First-principles data

Task: estimate the DFT-PBEsol result for KSrCO3F in P-6m2 (+4.5% [0001] uniaxial strain).
Answer: strain energy 8.008 meV atom⁻¹ and uniaxial stress σ (positive in tension) 3.572 GPa

Task: estimate the DFT-PBEsol result for Mg3CuO4 in Pm-3m ((001) plane strained biaxially by +1%).
Answer: DOS near EF (about ±0.2 eV) 0.173 states/eV per atom, strain energy 1.553 meV atom⁻¹ and average in-plane stress (σxx + σyy)/2 (tensile > 0) 3.040 GPa

Task: estimate the DFT (LDA) result for CuH in P63mc ((10-10) plane strained biaxially by +2%).
Answer: frequency of the lowest Γ-point optical mode (negative values denote imaginary frequencies) 86.89 cm^-1

Task: estimate the DFT-r2SCAN result for K2CaV4O12 in P4/mmm.
Answer: highest spin moment of any atom 0.000 μ_B